Calculated properties

Crystal	Symmetry	Case	Theory	Remark	Result
Ca2N	R-3m	r2SCAN structure	r2SCAN + Boltzmann transport with a constant mean free path	not checked against measurements; without dispersion, so weakly bound layers or chains may lie too far apart	three-axis average of the transverse orbital MR at a field-mean free path product of 100 T nm 0.16 %; three-axis average of the transverse orbital MR at a field-mean free path product of 1000 T nm 13 %; longitudinal orbital magnetoresistance Δρ/ρ at Bℓ = 100 T nm, averaged over three axes 0.084 %; longitudinal orbital magnetoresistance Δρ/ρ at Bℓ = 1000 T nm, averaged over three axes 6.5 %
a-InGaZnO₄ at a low density of 5.24 g/cm³	-	O atom (bonded to 2 Ga and 2 Zn; 3.38 Å from the defect) at interstitial H (charge -1; as a hydroxyl; nearest metals Ga at 2.5 Å, In at 2.8 Å, Zn at 3.1 Å, Ga at 3.2 Å and Zn at 5.4 Å)	HSE06 on r2SCAN geometries	such values missed their lab check; a learned potential made the glass; it may ionize in a larger cell; metals trap two of the electrons, and in HSE06 such forms are almost never as stable as charge +1; includes a lasting rearrangement of the glass	¹⁷O quadrupolar coupling constant C_Q 3.95 MHz
Al₅Mo	R-3c	Moᵢ	r2SCAN + transition-state theory with r2SCAN vibrations	this method missed its lab check on diffusion in compounds; its lowest form is Mo on Al's site plus Al interstitial; a lower path may exist	log10(D_defect,c / cm² s⁻¹) at 300 °C -11.9
the fcc Rh(111) / 2 atomic planes of hcp Ti(0001) / fcc Rh(111) junction	-	listed from the bottom up, matched at 16:13:16 surface cells, strained by up to 1%, each crystal's close-packed rows turned from the last one's by 14° then 14°, the two leads twinned	PBEsol + Landauer transport	the same calculation in r2SCAN missed its lab check on sharp joins of pure metals; an idealized interface; a lower structure may exist	area-normalized resistance 1.25 fΩ m²; electron reflection coefficient R (mean) 73.5 %; ballistic Landauer conductance per unit area 0.5875 ×10¹⁵ S/m²
reactant complex of the gas-phase abstraction MoH2Cp2 + NH2 → MoHCp2 + NH3	-	2S+1 = 2	ωB97X-D3(BJ)	-	entropy minus the summed entropies of the isolated reactants, all at 1 bar and 298 K -108.5 J/(mol K); Hirshfeld partial charge summed over the first reactant's atoms 0.03 e; sum of atomic spin populations over the first reactant 0.01
amorphous multicomponent oxide with In, Ga and Zn cations in a mole ratio of 1:1:2	-	Zn atom (bonded to 4 O; 3.47 Å from the defect) at an O vacancy holding one H (charge +1; as H on metal; the missing O was bonded to 1 In, 1 Ga and 2 Zn; nearest metals Zn at 1.9 Å, Ga at 1.9 Å, In at 2.2 Å, Zn at 2.4 Å and In at 3.4 Å)	r²SCAN	such values missed their lab check; a learned potential made the glass	nuclear quadrupole coupling constant C_Q of ⁶⁷Zn 27.4 MHz; η (EFG) 0.32
a-Al₂O₃ slab with 7.2 surface OH per nm²	-	reaction O-H* + Mo(MeCp)(CO)2(NO) → O-Mo(CO)2(NO)* + MeCpH (Mo(MeCp)(CO)2(NO) = dicarbonyl(methylcyclopentadienyl)(nitrosyl)molybdenum) at a full inhibitor layer of bis(dimethylamino)dimethylsilane (bound by SiMe2(NMe2)2 + H* → SiC4H12N* + C2H7N; 1.8 per nm²), less one molecule per cell,, 1.11 nm² supercell, gas pressure 10 Pa	transition-state theory on rev-vdW-DF2//r2SCAN+rVV10	not checked against measurements; one patch of a glass that a learned potential made; the slab has a lower form; with estimated vibrations	log10(r_net / s⁻¹) per site at 150 °C, competing reactions neglected -9.4; log10(r_net / s⁻¹) per site at 250 °C, competing reactions neglected -8.1; log10(r_net / s⁻¹) per site at 350 °C, competing reactions neglected -7.2
gas-phase reaction SiCl3(CH2CH2CH3) + Si(OSiH3)3 → SiCl2(CH2CH2CH3) + SiCl(OSiH3)3	-	second reactant: a molecular model of an E′ centre, which is a threefold Si with an unpaired electron; surface modeled: silica	transition-state theory with Eckart tunneling on ωB97M-V//ωB97X-D3(BJ)	not checked against measurements	log10 of the fraction of collisions leading to reaction at 100 °C (high-pressure limit) -15.0; log10 of the fraction of collisions leading to reaction at 200 °C (high-pressure limit) -13.4; log10 of the fraction of collisions leading to reaction at 300 °C (high-pressure limit) -12.3; log10 of the fraction of collisions leading to reaction at 400 °C (high-pressure limit) -11.6
aqueous conversion of [In(NO3)(OH)(H2O)4]⁺ (octahedral, singlet, ligand bound by 1 O) to [In(NO3)(OH)(H2O)3]⁺ (octahedral, singlet, ligand bound by 2 O)	-	balanced by liquid water; ligand, in any protonation state: nitrate	PBE0-D3(BJ)/SMD//B3LYP-D4 with no outer waters	not checked against measurements	ΔG⦵ at 25 °C 6.8 kJ mol⁻¹
α-cristobalite SiO2(101) with 4.9 single silanols per nm²	-	etch step (*O)2Si(OH)2 + HF(g) → (*O)SiF(OH)2 + *OH (HF breaking the Si-O back bond; once the site has reacted with 1 H2O), 1.63 nm² cell	r2SCAN+rVV10	not checked against measurements	energy change on adsorption of the intact reactant (negative if bound) -0.68 eV; energy change on forming the product from the separated reactants -0.47 eV; reaction energy at the most favourable site found (product relative to separated reactants) -0.66 eV
diamond (carbon)	-	Mnᵢ, q = +1, defect density 1×10²⁰ cm⁻³, RTA at 300 K, without phonon-carrier scattering	HSE06 (partly with r2SCAN force constants) + T-matrix and Boltzmann transport	the same calculation in r2SCAN missed its lab check on dopants that give free carriers; from a small supercell, whose images affect the defect strongly	frequency up to which the spectral thermal conductivity integrates to 50% of κ_lat 3.5 THz; phonon mean free path ℓ at which the normalised accumulated κ is 50% 860 nm
a-SiOCN (11 at.% H, Si₄₀O₄₀N₁₈C₁₀H₁₄ supercell)	-	reaction Si-C + H2O → Si-OH + H-C of one molecule with one Si-C bond, at one 1.88 Å bond picked as typical, with the attacked Si bonded to 2 O, 1 N and 1 C, and the leaving C to 4 Si at angles of 105°, 111° and 122° to the bond, before the molecule comes	r2SCAN+rVV10	the glass is a bond-switching model	net atomic charge on the attacked Si (Bader) 3.06 e; Bader charge of the leaving carbon -2.73 e
gaseous InBr3(NCMe)⁺	-	doublet, cation of: (acetonitrile)tribromoindium	ωB97X-D3(BJ)	-	shortest central atom–ligand distance d(In–Br) 2.379 Å; longest In–Br distance from the central atom to a ligand 2.522 Å; In-N internuclear distance 2.187 Å; Br-In-Br bond angle (min.) 71 °; maximum Br-In-Br angle 132 °; Br-In-N bond angle (min.) 103 °
titanium mononitride	Fm-3m	substrate-free layer, 1.83 nm thick, parallel to the (111) plane, 15 atomic layers, Ti-terminated on both sides, T = 300 K, transport along [1-21]	RPBE on rescaled r2SCAN geometries	not checked against measurements	ballistic conductance per unit width G/W 14.3 G₀/nm; ballistic conductance per unit cross-sectional area 0.599 ×10¹⁵ S/m²; ballistic conductance per area normalized to the bulk value 0.477; ratio of electrical conductivity to that of the bulk for a common constant relaxation time 0.264; majority-spin fraction of the ballistic conductance 43 %
initially bare MgO(100), after adsorbing 11.4 HF per nm²	-	1.41 nm² cell	r2SCAN+rVV10	a rebuilt layer, which a real surface needn't reach	mean net atomic charge (Bader) before modification, surface O that gains 1 added H neighbours -1.74 e; avg. Bader partial charge, surface O carrying 1 added H, after modification -1.50 e; mean d(O–Mg) of intact back bonds, pre-modification, surface O receiving 1 added H 2.104 Å; average backbond length to Mg after the modification for surface O bound to 1 of the added H (intact backbonds only) 2.126 Å
second TS of Si-N bond scission by the H₂F₃⁻ ion in aqueous solution (Si(NHSiH₃)₂F-NHSiH₃ cluster model of silicon nitride)	-	3 further explicit waters, etchant at 1 mol/L, associative path; at this point: 4 H transfers	ωB97M-V/SMD//B3LYP-D4	-	Si-N Wiberg bond order (bond to the leaving group) 0.77; net atomic charge of the silicon centre from intrinsic atomic orbitals 1.82 e; charge of the departing N atom in the intrinsic atomic orbital basis -1.18 e
La in place of Hf at the 180° domain wall on (110) in polar orthorhombic (Pca21) Hf0.5Zr0.5O2	-	with the tetragonal pattern reversed and the polar layers in register, cations ordered in planes that alternate along c, charge -1, defect at (0, 0, 0) of the non-polar parent's cell, one defect per 74 Å² of wall	LDA on r2SCAN+rVV10 geometries	not checked against measurements; uncorrected for its images' field, which can attract the wall	absolute energy difference between the two domains 0.001 eV
Cr on Hf's site in free-standing monolayer 1T-HfS2	-	-	HSE	a carrier spreads over the cell; such sites, shapes and spins missed their lab check	nearest-neighbor distance of the Cr atom (to S) in the 0 charge state 2.47 Å; Bader net charge on chromium in charge state 0 1.43 e
glassy Al₂SiO₅	-	reaction Al-O + H2O → Al-OH + H-O of one molecule with one Al-O bond, for one representative 1.8 Å Al–O bond, attacked Al coordinated by 4 O, leaving O by 3 Al, at 123° and 127° to the breaking bond	r2SCAN+rVV10	a learned potential made the glass; other bonds change too	change in zero-point energy on forming the prereaction complex from the gas-phase molecule and the empty glass 0.14 eV
SiH adsorbed on Mo(110) precovered with 10.7 O per nm²	-	1.12 nm² cell	r2SCAN+rVV10//rev-vdW-DF2	the same calculation in rev-vdW-DF2 missed its lab check on clean surfaces; the layer has a lower arrangement that the search missed	reaction energy of formation from gaseous SiH₄ and gaseous H₂ -1.08 eV; adsorption energy difference from the bare surface (positive if weaker) 0.55 eV
C11b WSi2(110) / about 10 Å of melt-quenched TiN / C11b WSi2(110) junction	-	lowest total energy among 3 small samples, stack order bottom → top, close-packed rows aligned parallel	r2SCAN + Landauer transport	this method missed its lab check on sharp joins of pure metals; a learned potential made the glass; sensitive to the cell, as the crystal has few channels	area-normalized resistance 14.3 fΩ m²; electron reflection coefficient R (mean) 65.4 %; ballistic Landauer conductance per unit area 0.04567 ×10¹⁵ S/m²
gaseous ScH(NHMe)2	-	name: hydridobis(methylamido)scandium	PBE0-D3(BJ)//ωB97X-D3(BJ)	not checked against measurements	ionization energy without geometry relaxation 8.14 eV; adiabatic ionisation potential (AIP) for forming the rearranged cation 6.45 eV; electron affinity (adiabatic) 0.30 eV; VDE of the anion 0.62 eV
SiH3N(CH3)2 adsorbed on Si/Ti-terminated C54-TiSi2(131) (axes a < b < c)	-	-	RPBE//rev-vdW-DF2	the same calculation in rev-vdW-DF2 missed its lab check on binding energies; some starts fell apart, so it may be short-lived	ΔG of adsorption at 200 °C and a pressure of 10 Pa, harmonic adsorbate model 0.76 eV; ΔG of adsorption at 300 °C and a pressure of 10 Pa, harmonic adsorbate model 1.04 eV; ΔG of adsorption at 400 °C and a pressure of 10 Pa, harmonic adsorbate model 1.32 eV
Hf(NMe2)4 adsorbed on fluorinated monoclinic HfO2(001), with 7.6 bridging F per nm²	-	intact molecule, surface coverage 0.95 nm^-2	r2SCAN+rVV10	not checked against measurements; one of several forms of this termination; the surface is metastable, as it has a lower form	adsorption energy (negative if bound) -3.54 eV
isolated neutral Fe–Sb atom pair	-	spin treatment: unrestricted, state: lowest found	scalar-relativistic r2SCAN	spin-contaminated, so the true ground state's may differ	twice the total spin projection (2S_z) at 1.6 Å 1; twice the total spin projection (2S_z) at 1.8 Å 3
InGaZnO4 (R3m) with Ti on 6.25% of the Zn sites (7.7×10²⁰ cm⁻³)	-	crystal with Ga and Zn in separate layers, periodic array of neutral dopants, at the undoped r2SCAN lattice, no spin-orbit coupling	r²SCAN	not checked against measurements; the Fermi level is uncertain	Fermi energy E_F above the conduction-band minimum (CBM) 1.374 eV
gas-phase reaction TeCl2 + H2O → TeCl(OH) + HCl	-	-	PBE0-D3(BJ)	-	magnitude of the imaginary frequency at the transition state 650 1/cm; d(O-H) of the breaking bond in the transition state 1.259 Å; d(Te-Cl) of the breaking bond in the transition state 2.885 Å; TS Cl-H bond distance (bond being made) 1.505 Å; TS Te-O bond distance (bond being made) 2.053 Å
AlN(10-10) surface with each top-layer Al capped by one NH₂ and each top-layer N by one H	-	band of the antisymmetric deformation of CH3 bonded to C (mixed with the antisymmetric deformation of CH3 bonded to N; scissor of CH2 bonded to C and N; 5 modes per cell) at the reacting site after the step N-H* + Hf(NEtMe)4 → N-Hf(NEtMe)3* + HNEtMe, computational cell 0.9 nm² in area	r2SCAN+rVV10	noisy force constants; the product may have lower forms	contribution of the assigned motion to the band 65 %
XeF₂ on Si₀.₅Ge₀.₅(100) whose Si–Ge dimers carry OH on Si and H on Ge, alternating sides along the row	-	intact molecule, surface coverage 0.82 nm^-2	r2SCAN+rVV10	one random arrangement of the alloy; at best metastable, as a reacted form is lower in r2SCAN+rVV10	slab deformation energy 0.05 eV; adsorbate deformation energy 0.01 eV; interaction energy between the distorted adsorbate and distorted surface -0.50 eV; ΔE_c,nl on adsorption (nonlocal dispersion term) -0.17 eV; ZPE change on adsorption 0.01 eV; highest harmonic vibrational frequency of the adsorbate 541 1/cm
Si(100)-(2×1), with one H on each dimer atom	-	etch step (*O)2(*SiH)SiF + HF(g) → (*O)(*SiH)SiF2 + *OH (HF breaking the Si-O back bond; O inserted in two of its back bonds), 1.18 nm² cell	transition-state theory on HSE06-D3(BJ)//r2SCAN+rVV10 with a ωB97M-V cluster correction	r2SCAN+rVV10 missed its lab check on barriers	log10 of the reaction rate per free site in s⁻¹ from the gas phase at 1 Torr and 25 °C -7.5; log10 of the reaction rate per free site in s⁻¹ from the gas phase at 1 Torr and 250 °C -3.2; log10 of the reaction rate per free site in s⁻¹ from the gas phase at 1 Torr and 600 °C -0.9; log10(k/s⁻¹) for barrier crossing from the adsorbed state at 25 °C -3.0; log10(k/s⁻¹) for barrier crossing from the adsorbed state at 250 °C 3.4; log10(k/s⁻¹) for barrier crossing from the adsorbed state at 600 °C 6.7
O-loss channel forming CrO⁻ in DEA to gaseous CrO₂	-	-	ωB97M-V//ωB97X-D3(BJ)	not checked against measurements; unsure, as CCSD(T) disagrees; a ground state's spin is unsure	thermochemical threshold at 0 K 3.88 eV
CsCl-type NiAl Σ3 (112)[1-10] symmetric tilt boundary with Mn replacing Al	-	4.98 solutes per nm² of boundary	r2SCAN + Landauer transport	this method missed its lab check on pure metals' clean boundaries; what a magnetic solute adds depends strongly on the functional; may not be converged	spin-resolved specific resistance (spin up) 0.594 fΩ m²; spin-resolved specific resistance (spin down) 1.27 fΩ m²